DFT results

CsCrO3Cl (R3m) was studied in DFT-PBE, where its magnetization M equals 0.00 μ_B/atom.